1. amorphous In-Ga-Zn oxide (In:Ga:Zn = 1:2:1), In atom (bonded to 5 O; 3.80 Å from the defect) at an O vacancy (charge +2; the missing O was bonded to 1 In, 2 Ga and 1 Zn; nearest metals In at 2.2 Å, Ga at 2.3 Å, Ga at 2.3 Å, Zn at 2.4 Å and Ga at 3.2 Å): HSE06 on r2SCAN geometries (remark: such values missed their lab check, which had only other elements; a learned potential made the glass; includes a lasting rearrangement of the glass) C_Q(¹¹⁵In) -102 MHz
2. CH2-bridged OSG (SiCOH) with CH2 at 25% of the bridging sites (modeled as Si32C16O48H32), reaction Si-C + H2S → Si-SH + H-C of one molecule with one Si-C bond, one bond chosen for a low TS, 1.85 Å long, coordination 2 O + 2 C at the attacked Si and 2 H + 2 Si at the leaving C, angles to the bond at that C 106°, 111°, 114°: transition-state theory on r2SCAN+rVV10 (remark: not checked against measurements; the glass is a bond-switching model; no tunnelling or back reaction) log₁₀ A (pre-exponential factor A in s⁻¹, with zero-point correction, 25 °C) 12.7, decadic logarithm of the rate coefficient in s⁻¹ for a molecule in the site neighbouring the bond at 400 °C -5.5, log10 of the reaction rate per bond in s⁻¹ at 400 °C, in equilibrium with the gas at 1 bar -8.3, log₁₀ A (pre-exponential factor A in s⁻¹, with zero-point correction, 400 °C) 12.2, decadic logarithm of the rate coefficient in s⁻¹ for a molecule in the site neighbouring the bond at 900 °C 1.9, log10 of the reaction rate per bond in s⁻¹ at 900 °C, in equilibrium with the gas at 1 bar -2.3
3. titanium aluminide (TiAl) [P4/mmm, tetragonal], brittle cleavage parallel to the (100) crystallographic plane, CuAu-I type, split between planes spaced 1.99 Å apart, Ti and Al in the top layer of each half: DFT (r2SCAN) (remark: r2SCAN probably overstates the clean faces' magnetism) cleavage stress σ at an opening of 1.05 Å (unrelaxed) 19.0 GPa, cleavage stress σ at an opening of 1.4 Å (unrelaxed) 13.6 GPa, cleavage stress σ at an opening of 1.9 Å (unrelaxed) 6.60 GPa, cleavage stress σ at an opening of 2.6 Å (unrelaxed) 2.80 GPa, cleavage stress σ at an opening of 3.6 Å (unrelaxed) 0.83 GPa
4. elementary step (CH3)2NNH2* → N(CH3)2* + NH2* over Rh(111) at a (Cp) precoverage of 1.9 per nm², simulation cell of 1.57 nm² in the surface plane: harmonic transition-state theory on r2SCAN+rVV10//rev-vdW-DF2 (remark: the same calculation in rev-vdW-DF2 missed its lab check on clean surfaces' barriers; any barrier to entering the layer is left out; the slab's lower magnetic state isn't used; may be too fast, as any rise to the separated fragments isn't counted) common logarithm of the reaction probability per surface collision from the gas phase at 300 °C, layer blocking not included 0.0
5. a-InGaZnO (In:Ga:Zn = 4:1:1), O atom (bonded to 3 In and 1 Zn; 2.67 Å from the defect) at interstitial H (charge +1; as a hydroxyl; nearest metals Zn at 2.4 Å, Ga at 2.5 Å, In at 2.6 Å, In at 2.8 Å and In at 2.9 Å): DFT (r2SCAN) (remark: such values missed their lab check; a learned potential made the glass) NQCC C_Q for ¹⁷O -1.66 MHz, EFG asymmetry parameter η 0.78
6. gaseous Si(CH2tBu)Cl3, name: trichloro(neopentyl)silane: binary-encounter-Bethe (BEB) theory on G0W0 levels//ωB97X-D3(BJ) (remark: not checked against measurements) Maxwellian-averaged ionization rate coefficient at an electron temperature of 2 eV 3.9e-16 m³/s, Maxwellian-averaged ionization rate coefficient at an electron temperature of 3 eV 4.1e-15 m³/s, Maxwellian-averaged ionization rate coefficient at an electron temperature of 5 eV 3.2e-14 m³/s, Maxwellian-averaged ionization rate coefficient at an electron temperature of 10 eV 1.8e-13 m³/s
7. HBr/Si(111):F, with each top-layer Si bonded to a single F, molecularly adsorbed at 0.87 per nm²: r2SCAN+rVV10 (remark: not checked against measurements; an idealized termination) adsorption energy, defined as E(adsorbate/surface) − E(surface) − E(free adsorbate) -0.12 eV
8. bilayer of PtSSe (S-Pt-Se from the bottom) in AbC BaC stacking, stacking order: bottom → top, anions: uppercase: DFT-LDA (remark: not checked against measurements) calculated band gap 0.6 eV
9. titanium disilicide (TiSi2) [Fddd, orthorhombic], freestanding 1.24-nm-thick (111)-oriented thin film, a < b < c setting, 20 atomic layers, Si-terminated on both faces with the cut 0.28 Å above the next Si layer, ordered Cl adlayer of 4.4 atoms/nm² on the top face: DFT (r2SCAN) vertical distance of chlorine above the slab's uppermost atom 2.00 Å, shortest Cl(ads)–Si interatomic distance 2.07 Å
10. amorphous Ga-Zn-O with Ga:Zn = 1:1, O atom (bonded to 1 Ga and 3 Zn; 3.71 Å from the defect) at an O vacancy holding two H (charge 0; as two H on metals; the missing O was bonded to 2 Ga and 1 Zn; nearest metals Ga at 1.7 Å, Ga at 2.0 Å, Zn at 2.4 Å, Zn at 3.0 Å and Zn at 3.3 Å): DFT (r2SCAN) (remark: not checked against measurements; a learned potential made the glass; with the core hole its sign may differ) initial-state O 1s core-level binding energy shift relative to the O average in the defect-free film -0.11 eV, initial-state chemical shift of the O 1s XPS binding energy from the same atom's defect-free value -0.04 eV
11. initially clean asymmetric-dimer Ge(100)-p(2×2) with O added to a coverage of 0.8 × 10¹⁴ atoms/cm², recoil ejection of Ge from the surface, kick along the outward normal to the Ge atom, which has 2 Ge-Ge and 1 Ge-O bonds to the surface and lies 0.07 Å below the highest atom, 1.28 nm² cell at 0 K, one trajectory after a recoil of 6.258 eV, the departing fragment being the kicked atoms with any ligands that hung on them, less any that have broken away: r2SCAN molecular dynamics restoring force on the departing fragment at 163.88 fs -4.32 eV/Å, restoring force on the departing fragment at 208.88 fs 0.86 eV/Å
12. hydroxylated β-Ga2O3(010) (5.8 terminal OH/nm², 5.8 bridging OH/nm²), Mo atom (bonded to 6 F, and to O of the surface) of intact adsorbed MoF6, adsorption density 0.73 nm⁻²: r2SCAN on r2SCAN+rVV10 geometries (remark: at best metastable, as a reacted form is lower; a bond of the surface opens; less sure, as electrons probably drifted into a level that the hole pulls down) QTAIM charge of Mo in the presence of the core hole, including the hole's charge 2.75 e, increase in the adsorbate's Bader electron population with the core hole (an overestimate of the charge transfer) 0.85